1. BaMn3Ti18O38 (space group R-3): r2SCAN+U formation energy -3.18 eV/atom